Simulation summary

The added Rh atom (originally bonded to 3 Rh) carrying 3 acac on Rh(111) surface with an adatom (surface area of 1.55 nm² per cell) was studied in r2SCAN+rVV10 (remark: a state may be metastable; crowded by its periodic images; its electronic state is in doubt; r2SCAN+rVV10's magnetism here may be an artefact), where its q<sub>Bader</sub>(Rh) equals 0.92 e, its total Bader charge of the ligands equals -2.10 e, its distance the Rh atom is displaced outwards equals 0.48 Å, its shortest Rh–surface bond length equals 2.57 Å and its residual coordination number of the Rh atom to the surface equals 2.